formula  space group  theory  density of states at the Fermi level [per eV per atom]
BaPdAs  I41md  r2SCAN+rVV10  0.54